tetragonal Cu4MnSe4 (I-42m, tetragonal), (103) surface plane; DFT-r2SCAN; surface energy γ: 0.4 J/m^2
FeInF6 (R-3), (11-20) surface; r2SCAN+U; surface energy γ: 0.8 J/m^2
tetragonal Au3Ga4Sr (P4/mmm, tetragonal), (211) surface plane; DFT-r2SCAN; surface energy γ: 0.8 J/m^2
V12Al3C8 (P63/mcm), (0001) surface; DFT-r2SCAN; surface energy γ: 2.5 J/m^2
Ba2YFe3O8 (P4/mmm), (101) surface; DFT-r2SCAN; surface energy γ: 1.1 J/m^2
cubic In2Pd (Fm-3m, cubic), (331) surface plane; DFT-r2SCAN; surface energy γ: 0.9 J/m^2
monoclinic Ag3RbTe2 (C2/m, monoclinic), (311) surface plane; DFT-r2SCAN; surface energy γ: 0.3 J/m^2
ZrTaTe4 (P-3m1), (0001) surface; r2SCAN+rVV10; surface energy γ: 0.2 J/m^2
Sr4Sb2O (I4/mmm), (103) surface; r2SCAN+rVV10 (remark: may be polar); surface energy γ: 0.7 J/m^2
hexagonal B2Fe3Sc (P6/mmm, hexagonal), (10-10) surface plane; DFT-r2SCAN; surface energy γ: 2.3 J/m^2
monoclinic O15Pt2V8 (C2/c, monoclinic), (112) surface plane; DFT-r2SCAN (remark: perhaps lowered by a distortion); surface energy γ: 1.1 J/m^2
GdTiO3 (Pnma), (010) surface; DFT-r2SCAN; surface energy γ: 1.6 J/m^2
Li2Sc(HPO4)(PO4) (P21), (001) surface; DFT-r2SCAN; surface energy γ: 0.9 J/m^2
orthorhombic dimanganese boride, (101) surface plane; DFT-r2SCAN; surface energy γ: 2.6 J/m^2
titanium aluminium carbide 312 MAX phase, (10-11) surface plane; DFT-r2SCAN; surface energy γ: 2.3 J/m^2
tetragonal RhSb2Ti5 (I4/mcm, tetragonal), (210) surface plane; DFT-r2SCAN; surface energy γ: 1.4 J/m^2
orthorhombic AgKSe2 (Pmmm, orthorhombic), (011) surface plane; r2SCAN+rVV10; surface energy γ: 0.3 J/m^2
tetragonal Ga7GeNi2Y2 (I4mm, tetragonal), (116) surface plane, ISPIN = 1; DFT-r2SCAN; surface energy γ: 1.1 J/m^2
orthorhombic Si3Y2Zn (Fddd, orthorhombic), (011) surface plane; DFT-r2SCAN; surface energy γ: 0.9 J/m^2
orthorhombic Ga2HfTa3 (Fmm2, orthorhombic), (131) surface plane; DFT-r2SCAN; surface energy γ: 2.5 J/m^2
PdCu3Au4 (P4/mmm), (102) surface; DFT-r2SCAN; surface energy γ: 1.3 J/m^2
TlO(OH) (Pmn21), (110) surface; DFT-r2SCAN; surface energy γ: 0.7 J/m^2
ScAl2F9 (P-3m1), (10-10) surface; DFT-r2SCAN (remark: may be polar); surface energy γ: 2.5 J/m^2
orthorhombic GeIr2Y2 (Immm, orthorhombic), (103) surface plane; DFT-r2SCAN; surface energy γ: 1.4 J/m^2
Ti4Ge3Si (P21/m), (012) surface; DFT-r2SCAN; surface energy γ: 1.5 J/m^2
Bi2CoFeO6 (Cm), (11-2) surface; DFT-r2SCAN (remark: may be polar); surface energy γ: 0.8 J/m^2
triclinic Hf3Ni7 (P-1, triclinic), (001) surface plane, ISPIN = 1; DFT-r2SCAN; surface energy γ: 2.3 J/m^2
tetragonal Bi2SiZn (I-42d, tetragonal), (110) surface plane; r2SCAN+rVV10; surface energy γ: 0.6 J/m^2
tetragonal AlW2 (P42/mnm, tetragonal), (101) surface plane; DFT-r2SCAN; surface energy γ: 2.9 J/m^2
Zr2MoIn (Fm-3m), (331) surface; DFT-r2SCAN; surface energy γ: 1.9 J/m^2
monoclinic MgO6Sr2Te (C2/m, monoclinic), (10-1) surface plane; DFT-r2SCAN; surface energy γ: 1.4 J/m^2
triclinic Bi3O7Sb (P-1, triclinic), (110) surface plane; DFT-r2SCAN; surface energy γ: 0.4 J/m^2